* amorphous Ge20Te58S22 (at.%): r2SCAN+rVV10 (remark: a learned potential made the glass; this method failed its lab check; its conductivities tend to be low) κ_AF at 100 K 0.118 W m-1 K-1, κ_AF at 150 K 0.123 W m-1 K-1, κ_AF at 200 K 0.125 W m-1 K-1, κ_AF at 250 K 0.126 W m-1 K-1, κ_AF at 400 K 0.127 W m-1 K-1, κ_AF at 500 K 0.128 W m-1 K-1
* amorphous Hf67Si14Ba13Al6 oxide: r2SCAN+rVV10 (remark: a learned potential made the glass) specific heat capacity in the harmonic approximation at 100 K 0.133 J/(g K), specific heat capacity in the harmonic approximation at 150 K 0.192 J/(g K), specific heat capacity in the harmonic approximation at 200 K 0.240 J/(g K), specific heat capacity in the harmonic approximation at 250 K 0.276 J/(g K), specific heat capacity in the harmonic approximation at 300 K 0.303 J/(g K), specific heat capacity in the harmonic approximation at 400 K 0.339 J/(g K)
* amorphous Si80Mg20 oxide: r2SCAN+rVV10 (remark: a learned potential made the glass) electronic contribution to the dielectric constant 2.28, static dielectric constant 4.88
* amorphous Ga2O3–In2O3–SnO2 (40.7 mol% Ga2O3, 22 mol% In2O3, 37.4 mol% SnO2): r2SCAN+rVV10 (remark: a learned potential made the glass) specific heat capacity in the harmonic approximation at 100 K 0.175 J/(g K), specific heat capacity in the harmonic approximation at 150 K 0.261 J/(g K), specific heat capacity in the harmonic approximation at 200 K 0.328 J/(g K), specific heat capacity in the harmonic approximation at 250 K 0.378 J/(g K), specific heat capacity in the harmonic approximation at 300 K 0.415 J/(g K), specific heat capacity in the harmonic approximation at 400 K 0.463 J/(g K)
* amorphous Si18As19Sb5Se58 (at.%): r2SCAN+rVV10 (remark: a learned potential made the glass) specific heat capacity in the harmonic approximation at 100 K 0.219 J/(g K), specific heat capacity in the harmonic approximation at 150 K 0.267 J/(g K), specific heat capacity in the harmonic approximation at 200 K 0.294 J/(g K), specific heat capacity in the harmonic approximation at 250 K 0.311 J/(g K), specific heat capacity in the harmonic approximation at 300 K 0.321 J/(g K), specific heat capacity in the harmonic approximation at 400 K 0.333 J/(g K)
* amorphous O62.5Al25Si12.5, F-on-O substitution (F_O), ⟨…⟩ over sites: HSE06 (remark: this method failed its lab check; a learned potential made the glass; HSE06 spreads holes too much in silica; only 2 of 6 sites gave a value) defect U_eff, charge state 0 -2.07 eV
* amorphous Si38H29C21N12 (2.510 g/cc): r2SCAN+rVV10 (remark: a learned potential made the glass; this method failed its lab check; its conductivities tend to be low) Allen–Feldman thermal conductivity κ_AF at 300 K 1.02 W m-1 K-1, α(300 K) 0.497 mm²/s
* amorphous SnO2–In2O3 (83.7 mol% SnO2, 16.3 mol% In2O3): r2SCAN+rVV10 (remark: a learned potential made the glass) ρ 6.70 g cm⁻³
* amorphous In8Se56S36 (at.%): r2SCAN+rVV10 (remark: a learned potential made the glass; this method failed its lab check; its conductivities tend to be low) κ_AF at 600 K 0.131 W m-1 K-1
* amorphous (ZnO)0.69(WO3)0.19(SnO2)0.12: r2SCAN+rVV10 (remark: a learned potential made the glass) specific heat capacity in the harmonic approximation at 500 K 0.473 J/(g K), specific heat capacity in the harmonic approximation at 600 K 0.488 J/(g K)
* amorphous Al0.55Hf0.24Si0.21O1.089N0.424: r2SCAN+rVV10 (remark: a learned potential made the glass) electronic contribution to the dielectric constant 3.59, static dielectric constant 11.2
* amorphous Al77Y23 oxide: r2SCAN+rVV10 (remark: a learned potential made the glass) average Born effective charge of Al 2.74 e, average Born effective charge of O -1.95 e, average Born effective charge of Y 3.60 e
* amorphous Nb67La33 oxide: r2SCAN+rVV10 (remark: a learned potential made the glass; this method failed its lab check; its conductivities tend to be low) Allen–Feldman thermal conductivity κ_AF at 300 K 0.714 W m-1 K-1, α(300 K) 0.324 mm²/s
* amorphous Si48Se52 (at.%): r2SCAN+rVV10 (remark: a learned potential made the glass; this method failed its lab check; its conductivities tend to be low) κ_AF at 100 K 0.155 W m-1 K-1, κ_AF at 150 K 0.176 W m-1 K-1, κ_AF at 200 K 0.188 W m-1 K-1, κ_AF at 250 K 0.196 W m-1 K-1, κ_AF at 400 K 0.206 W m-1 K-1, κ_AF at 500 K 0.209 W m-1 K-1
* amorphous (SiO2)0.533(SrO)0.356(Sc2O3)0.111: a learned potential ρ 3.394 g cm⁻³, number of atoms per unit volume 69.575 atoms/nm³, mean cation coordination number 5.358
* amorphous Si40N40O20, Sn-on-Si substitution (Sn_Si), ⟨…⟩ over sites: HSE06 (remark: this method failed its lab check in oxides; a learned potential made the glass) (0/-1) charge transition level above the VBM 3.30 eV, (0/-1) charge transition level below the CBM 1.38 eV, (-1/-2) charge transition level above the VBM 3.04 eV, (-1/-2) charge transition level below the CBM 1.65 eV, (0/-2) charge transition level above the VBM 3.17 eV, (0/-2) charge transition level below the CBM 1.51 eV
* amorphous Hf0.54Zr0.2Y0.15Si0.11O1.065N0.573: r2SCAN+rVV10 (remark: a learned potential made the glass) ρ 7.59 g cm⁻³
* amorphous (HfO2)0.603(SrO)0.279(Nb2O5)0.117: r2SCAN+rVV10 (remark: a learned potential made the glass) ρ 6.924 g cm⁻³, E 85.770 GPa, mean cation coordination number 6.182, mean bond length 2.201 Å, ΔE_form -3.463 eV/atom
* amorphous (Al2O3)0.204(HfO2)0.395(SiO2)0.331(Sc2O3)0.07: r2SCAN+rVV10 (remark: a learned potential made the glass) Cahill-Watson-Pohl minimum thermal conductivity at T = 300 K 1.0 W m-1 K-1, high-temperature minimum thermal conductivity (Cahill model) 1.2 W m-1 K-1, P-wave velocity V_P 5.50 km/s, shear wave speed 2.98 km/s
* amorphous La35Sc26Ti23Zr16 oxide: r2SCAN+rVV10 (remark: a learned potential made the glass; this method failed its lab check; its conductivities tend to be low) κ_AF at 100 K 0.419 W m-1 K-1, κ_AF at 150 K 0.592 W m-1 K-1, κ_AF at 200 K 0.717 W m-1 K-1, κ_AF at 250 K 0.804 W m-1 K-1, κ_AF at 400 K 0.939 W m-1 K-1, κ_AF at 500 K 0.980 W m-1 K-1
* amorphous (Ta2O5)0.575(TiO2)0.425: r2SCAN+rVV10 (remark: a learned potential made the glass) Cahill-Watson-Pohl minimum thermal conductivity at T = 300 K 0.83 W m-1 K-1, high-temperature minimum thermal conductivity (Cahill model) 0.91 W m-1 K-1, P-wave velocity V_P 4.38 km/s, shear wave speed 2.36 km/s
* amorphous Zr50La29Hf21 oxide: r2SCAN (remark: a learned potential made the glass) static dielectric constant 23.042
* amorphous (SiO2)0.512(B2O3)0.144(CaO)0.237(Al2O3)0.106: r2SCAN+rVV10 (remark: a learned potential made the glass) P-wave velocity V_P 5.28 km/s, shear wave speed 3.06 km/s
* amorphous In2O3–Ga2O3 (95 mol% In2O3, 5 mol% Ga2O3): r2SCAN+rVV10 (remark: a learned potential made the glass) average Born effective charge of Ga 2.84 e, average Born effective charge of In 3.24 e, average Born effective charge of O -2.15 e